r²SCAN with spin–orbit coupling + Boltzmann transport with a constant relaxation time predicts that WAl4 in Cm (r2SCAN structure, axes c < a < b) (remark: the same calculation in r2SCAN missed its lab check on Hall coefficients for a constant mean free path; the mean Hall coefficient's sign depends on the scattering that is assumed; so anisotropic that a polycrystal's value can lie far from the mean) has an ordinary Hall effect (OHE) coefficient averaged over orientations at 295 K (weak field, negative for electrons) of -4.02 ×10⁻¹⁰ m³/C.
rev-vdW-DF2//r²SCAN+rVV10 predicts that the reaction CoI2* → Co vacancy + CoI2(g) at a top Co atom (originally bonded to 5 Cl) on (10$\bar{1}$4)-oriented CoCl$_{2}$ surface (surface unit cell of 1.49 nm²) (remark: not checked against measurements) has a desorption energy of the etching product of 2.17 eV.